First-principles data

At the RPBE on rescaled r2SCAN geometries level, interstitial B paired with interstitial N in hexagonal ruthenium metal (space group #194) (96-site cell, pair separation 4.30 Å, no common host neighbours, B with 6 and N with 6 Ru neighbours) (remark: not checked against measurements; may not be converged with the cell's size; may not be converged with the k-mesh) shows an Eb (positive if bound) of 0.039 eV.

According to r²SCAN, the Cu_Ru + N_i defect complex in cubic ruthenium aluminide (space group #221) (CsCl-type structure, 108-site supercell, separation 2.18 Å, 2 shared host neighbours, N with 2 Al and 3 Ru neighbours) (remark: not checked against measurements) has an Eb (positive if bound) of -0.243 eV.

At the r²SCAN level, the As-O pair (As on Si's site and O off-centre on a vacant Ni site) in NiSi (space group Pnma) (MnP type structure, 96-site supercell, 2.89 Å apart, on lattice sites 2.39 Å apart, sharing no host neighbours, O beside 3 Si) (remark: not checked against measurements; may include binding to the vacancy beside O) shows an Eb (positive if bound) of 0.302 eV.